Computed values

r²SCAN with half a core hole gives an O atom (neighbours Zn at 1.94 Å (which has 4 O), Zn at 1.95 Å (4 O), Zn at 2.06 Å (5 O), In at 2.51 Å (6 O); 3.32 Å from the defect) at an O vacancy (charge 0; the missing O was bonded to 2 In and 2 Zn; nearest metals In at 1.7 Å, Zn at 1.8 Å, In at 2.4 Å, Ga at 3.0 Å and Zn at 3.5 Å) in InGaZnO<sub>4</sub> with an amorphous structure (1 eV broadening applied, energy calibrant: measured ZnO peak) (remark: such values missed their lab check; a learned potential made the glass; includes a lasting rearrangement of the glass) an O K-edge absorption onset at a cross section of 0.25 Mb of 531.27 eV, an O K-edge absorption centroid position in the 528–548 eV window of 538.37 eV, an O K-edge XANES peak energy (peak 1 of 4) of 532.8 eV, a photon energy of O K-edge absorption peak 2 of 4 of 534.3 eV, a photon energy at the 3rd of 4 O K-edge absorption maxima of 536.8 eV and a location of the 4th of 4 maxima in the O K-edge absorption cross-section of 540.8 eV.

rev-vdW-DF2//r²SCAN+rVV10 predicts that the reaction Mg(CO)2* + 2 F* → Mg vacancy + MgF2(CO)2(g) at a top Mg atom (originally bonded to 5 F) on MgF<sub>2</sub>(110) (lateral cell area of 1.58 nm²) (remark: not checked against measurements; a state may be metastable) has an etch product desorption energy of 3.57 eV.

r2SCAN gives zinc blende AlN doped with 33.3% In on the cation sites (stress-free, Al<sub>32</sub>In<sub>16</sub>N<sub>48</sub> SQS supercell, one configuration) (remark: not checked against measurements) an energy relative to the wurtzite-type (B4) structure of 19.2 meV per formula unit.

transition-state theory on r²SCAN+rVV10 predicts that tricarbonyl(trimethylenemethane)ruthenium adsorbed on a full inhibitor layer of aniline (bound by aniline + OH* → C6H6N* + H2O; 4.5 per nm²), less one molecule per cell, on a-Al<sub>2</sub>O<sub>3</sub> with an OH site density of 7.2 sites/nm² (cell footprint 1.11 nm², gas pressure set to 10 Pa) (remark: not checked against measurements; one patch of a glass that a learned potential made; the slab has a lower form; with estimated vibrations) has a log10 of the fractional coverage of physisorbed or chemisorbed intact molecules in equilibrium with the gas at 250 °C, not counting reactions of -9.4.

transition-state theory on r²SCAN+rVV10 predicts that the etch step H2O2(g) → H2O (near the surface, with no covalent bond to it) + O (on its neighbour Ge and a further Si), with the surface's Ge-Si parted (the first reaction of H2O2 near the Si-Ge back bond of (*Ge)(*Si)(*SiH)SiH; Ge in place of one of the site's Si neighbours) on silicon (100)-(2×1) with a single hydrogen on each dimer atom (lateral cell area of 1.18 nm²) (remark: this method missed its lab check on barriers; another bond may react more easily) has a log10 of the rate of passing over the activation barrier in s⁻¹ per available site, gas reactant at 1 Torr, 25 °C of -5.5, a log10 of the rate of passing over the activation barrier in s⁻¹ per available site, gas reactant at 1 Torr, 250 °C of -2.2, a log10 of the rate of passing over the activation barrier in s⁻¹ per available site, gas reactant at 1 Torr, 600 °C of -0.2, a base-10 logarithm of the forward rate constant in s⁻¹ at 25 °C, with the adsorbed state as the initial state of 0.3, a base-10 logarithm of the forward rate constant in s⁻¹ at 250 °C, with the adsorbed state as the initial state of 5.2 and a base-10 logarithm of the forward rate constant in s⁻¹ at 600 °C, with the adsorbed state as the initial state of 7.9.

r²SCAN+rVV10 predicts that initially bare Cu(110), after adsorbing 1.4 F per nm² (0.72 nm² cell) has an initial mean Bader charge of surface Cu later bonded to 1 added F of 0.00 e, a mean atoms-in-molecules (AIM) Bader charge after the modification for surface Cu having 1 added F in its coordination shell of 0.28 e, an avg. Cu-Cu back bond length, surface before modification, intact bonds, surface Cu with 1 added F of 2.474 Å and a mean Cu–Cu back-bond length after modification, intact back bonds of surface Cu bonded to 1 added F of 2.519 Å.

DD-RSH-CAM gives an Y-on-Sn substitution in rutile tin dioxide (space group P4<sub>2</sub>/mnm, tetragonal) (remark: a lower state may be missing; a further charge may be stable; this method missed its lab check) a lowest value of q among the stable charge states of -1 e.

ωB97M-V//PBE0-D3(BJ) in PySCF gives the gas-phase reaction SnF4(NCMe) → SnF4 + MeCN (NCMe: acetonitrile) (remark: not checked against measurements) a bond dissociation enthalpy, ΔH_298 of 71.8 kJ/mol.

r²SCAN-D4//ωB97X-D3(BJ) gives the gas-phase dissociative ionization e⁻ + GaMe(O2CH) → Ga(O2CH) + CH3⁺ + 2 e⁻ (remark: not checked against measurements) an E<sub>th</sub> (thermochemical, 0 K) of 11.24 eV.

LDA on r²SCAN geometries gives slip by 1/2[1-10] on (111) in GaSb (space group F-43m) (in the shuffle set, under 2% compressive biaxial strain in the plane) (remark: not checked against measurements) a γ<sub>usf</sub> with in-plane atomic positions held fixed and relaxation along the plane normal of 837 mJ/m².

ωB97M-V//r²SCAN+rVV10 gives the reaction Ru(CO)3(tmm·H)* + H2 → Ru(CO)2(tmm·H)(H2)* + CO on methylated amorphous SiO2 (a model of SiOCH), with 2.8 Si-CH3 and 1.4 OH per nm², carrying the product of O-H* + Ru(tmm)(CO)3 → O-Ru(CO)3(tmm·H)* (1.45 nm² cell) (remark: not checked against measurements; one patch of a glass that a learned potential made; the precursor's own reaction is doubtful; the slab may have a lower form) a reaction energy with the products still adsorbed, referenced to the separated reactants of 0.65 eV, an E(separated products) − E(separated reactants) of 0.83 eV and a desorption energy of the gaseous by-product of 0.18 eV.

ωB97M-V//ωB97X-D3(BJ) predicts that the gas-phase dissociative ionization e⁻ + GaMeF2 → GaMeF⁺ + F + 2 e⁻ (remark: not checked against measurements) has an E<sub>th</sub> (thermochemical, 0 K) of 12.72 eV.

transition-state theory on rev-vdW-DF2//r²SCAN+rVV10 (no better than guessing on published processes) predicts that the initial uptake of tricarbonyl(trimethylenemethane)ruthenium after the inhibitor hexanethiol (100 Pa; a full layer wherever it stays) on bare TiN(100) surface versus an amorphous SiO<sub>2</sub> surface with 4.1 OH per nm² (precursor supplied at 10 Pa) (remark: this method missed its lab check on sticking probabilities; first steps on ideal surfaces, not a film's selectivity; one patch of a glass that a learned potential made; the reference surface relaxed to a lower form; the slab has a lower form; this approach missed its lab check on selectivity; uptake on TiN(100) may be too low) has a decimal log of the ratio of uptake rates on TiN(100) and on SiO<sub>2</sub> at 150 °C of -77.8.

HSE06 predicts that interstitial O<sub>2</sub> in a-InGaZnO with In:Ga:Zn = 3:2:1 (at a void-edge site hosting molecular O<sub>2</sub> (S = 1) at q = 0, neither O coordinated to a metal, E<sub>F</sub> = E<sub>C</sub>, O<sub>2</sub> gas reference) (remark: a learned potential made the glass; not checked against measurements, and a related check on crystals missed; without dispersion; one site in one model; includes a lasting rearrangement of the glass) has a formation energy in charge state -2 of 0.39 eV.

HSE06 gives substitutional titanium (Ti_Ga) with additional hydrogen near the a-HfO<sub>2</sub>/a-InGa<sub>3</sub>Zn<sub>2</sub>O<sub>8</sub> heterointerface (3.0 Å into the a-InGa<sub>3</sub>Zn<sub>2</sub>O<sub>8</sub> from interface 1) (remark: one site in one model; shallow levels aren't counted; includes a wider rearrangement of the stack) a charge state stable throughout the band gap of amorphous InGa<sub>3</sub>Zn<sub>2</sub>O<sub>8</sub> of 2 e.

CCSD(T)//ωB97X-D3(BJ) gives the reaction In(SiH<sub>3</sub>)<sub>3</sub>(g) + e⁻ → In(SiH<sub>3</sub>)<sub>2</sub>(g) + SiH<sub>3</sub>⁻(g) (remark: not checked against measurements) an E<sub>th</sub> (thermochemical, 0 K) of 1.22 eV.

ωB97X-D3(BJ) predicts that the post-reaction complex of the ligand exchange RuCl4 + AlH3 → RuHCl3 + AlH2Cl in the gas phase (singlet) has a Hirshfeld group charge Q of the atoms originating from the first reactant of -0.26 e.

PBEsol on HSE06 geometries predicts that a Cu-on-Hf substitution in monoclinic ordered Hf<sub>0.5</sub>Zr<sub>0.5</sub>O<sub>2</sub> (space group Pc, monoclinic) (polar orthorhombic phase, Hf and Zr in alternate (001) planes, charge -2, spin 1/2, about C1 symmetry, nucleus: Cu with 5 O at 1.99 to 2.21 Å, part of the defect and with the most spin) (remark: transition-metal guests' couplings missed their lab check; much of the isotropic part may be the PAW potential's error; the orbital term is left out, and may be large) has an A<sub>iso</sub>(⁶³Cu) of -212 MHz.

scalar-relativistic PBE0 predicts that the aluminum–zirconium neutral-atom pair in isolation (lowest electronic state found, head-on collision, vs. center-of-mass energy) (remark: not checked against measurements) has a minimum internuclear distance at a collision energy of 1000 eV of 0.508 Å and a minimum internuclear distance at a collision energy of 3000 eV of 0.3342 Å.

r2SCAN predicts that an O atom (bonded to 1 In, 1 Ga and 1 Zn; 3.29 Å from the defect) at interstitial H (charge -1; as H on metal; nearest metals In at 1.7 Å, Zn at 2.3 Å, Ga at 3.0 Å, In at 3.4 Å and In at 3.4 Å) in amorphous indium gallium zinc oxide with an atomic ratio of In:Ga:Zn = 2:1:1 (remark: not checked against measurements; a learned potential made the glass; usually not the lowest form at this charge; without the cell's charged background, about 0.2 eV higher per unit of positive charge; with the core hole its sign may differ) has an initial-state oxygen 1s core-electron binding energy minus its mean value in the film without defects of -0.29 eV and an initial-state oxygen 1s core-electron binding energy minus that of the same atom without the defect of 0.05 eV.

PBEsol gives wurtzite-structure GaN with 33.3% of its cation sites occupied by Gd ((0001) film, +1% biaxial strain, one Ga<sub>32</sub>Gd<sub>16</sub>N<sub>48</sub> SQS) (remark: not checked against measurements) an electromechanical coupling coefficient k_t² of 10.3 %.

r2SCAN gives an Ag-on-Zn substitution in ZnO (zinc oxide) (overall spin moment 2 μB when the defect charge is +1, 1 μB when it is 0) (remark: one charge would lose its carrier to a band; this method missed its lab check) a (0/1+) thermodynamic transition level above the valence band edge of -0.08 eV and a (0/1+) thermodynamic transition level below the conduction band edge of 1.34 eV.

HSE06 on r²SCAN geometries gives an O atom (bonded to 2 In, 1 Ga and 1 Zn; 3.36 Å from the defect) at interstitial H (charge +1; as a hydroxyl; nearest metals Zn at 2.5 Å, Zn at 2.6 Å, In at 2.8 Å, Zn at 2.8 Å and Zn at 2.9 Å) in amorphous indium gallium zinc oxide with an atomic ratio of In:Ga:Zn = 1:1:2 (remark: such values missed their lab check; a learned potential made the glass) a ¹⁷O NMR quadrupolar coupling parameter C_Q of 3.30 MHz.

rev-vdW-DF2 predicts that adsorbed SiH on the Si-terminated (112) surface of tetragonal MoSi<sub>2</sub> (simulation cell of 1.24 nm² in the surface plane) (remark: not checked against measurements; may be far too high, as forms that rebuild the surface were set aside) has a mean energy of formation per adsorbate from SiH<sub>4</sub>(g) and H<sub>2</sub>(g) at 4.8 per nm² of -0.34 eV.